Computed values

MACE-MPA-0 (machine-learned potential) run on Na1 S4 W2 (#10) finished: E_f = -0.63 eV per atom
DFT (PBEsol) run on Al2 Ga1 In1 Sb4 (#160) finished: GH = 26.67 GPa, E_Hill = 67.91 GPa, elastic tensor component C11 = 89.74 GPa, elastic tensor component C12 = 31.89 GPa, elastic tensor component C13 = 27.10 GPa, elastic tensor component C33 = 97.28 GPa